DFT results

* GaB2N2Sb (space group P3m1, No. 156): r²SCAN+rVV10 crystal density 5.333 g cm⁻³, mean nearest-neighbor separation 1.924 Å, length of lattice vector a 2.738 Å, cell length c 23.12 Å, average distance from the Sb site to its first coordination shell 2.918 Å
* Pd10CoNi (space group I4/mmm, No. 139): r2SCAN crystal density 11.39 g cm⁻³, mean nearest-neighbor separation 2.670 Å, length of lattice vector a 3.903 Å, cell length c 22.62 Å, mean distance d_avg of the 12 nearest atoms from the Pd site 2.748 Å
* ordered InAs0.2Sb0.8 (space group Imm2, No. 44): r2SCAN crystal density 5.581 g cm⁻³, mean nearest-neighbor separation 2.764 Å, length of lattice vector a 4.578 Å, lattice parameter b 22.88 Å, cell length c 6.455 Å, mean distance d_avg of the 4 nearest atoms from the In site 2.802 Å
* Zr6BSi2 (space group P-62m, No. 189): r2SCAN crystal density 6.053 g cm⁻³, mean nearest-neighbor separation 2.711 Å, length of lattice vector a 7.339 Å, cell length c 3.614 Å, average distance from the Zr site to its first coordination shell 2.961 Å
* Ta4CP2N (space group P-3m1, No. 164): r2SCAN crystal density 12.59 g cm⁻³, mean nearest-neighbor separation 2.296 Å, length of lattice vector a 3.293 Å, cell length c 11.40 Å, mean distance d_avg of the 3 nearest atoms from the Ta site 2.208 Å
* Si2Ge3C (space group Imm2): PBEsol crystal density 4.456 g cm⁻³, mean nearest-neighbor separation 2.135 Å, length of lattice vector a 3.668 Å, lattice parameter b 11.11 Å, cell length c 5.234 Å, mean distance d_avg of the 4 nearest atoms from the Si site 2.376 Å
* V3CoIr2 (space group C2/m, No. 12): r2SCAN crystal density 12.73 g cm⁻³, mean nearest-neighbor separation 2.559 Å, length of lattice vector a 8.127 Å, lattice parameter b 3.794 Å, cell length c 5.235 Å, angle β between the conventional lattice vectors a and c 105.5 deg
* WRu2Li (space group Fm-3m, No. 225): r2SCAN crystal density 12.07 g cm⁻³, mean nearest-neighbor separation 2.599 Å, length of lattice vector a 6.002 Å, mean distance d_avg of the 8 nearest atoms from the Li site 2.599 Å